DFT results

* trigonal Ga7AlP8 (P3m1), neutral antisite Al on the P sublattice (AlP) (site 1 of 8), supercell size: 48 atoms, reference: pure elements: GGA-PBEsol defect formation energy 2.97 eV